Computed values

* rhombohedral IrMgF₆ (R3̄, rhombohedral): HSE theoretical smallest direct band-gap energy Eg,dir 2.19 eV
* rhombohedral AlCdSbTe (R3m, rhombohedral): HSE theoretical smallest direct band-gap energy Eg,dir 1.70 eV, ρ 5.05 g/cm3, energy above the lowest-energy combination of other phases 21 meV/atom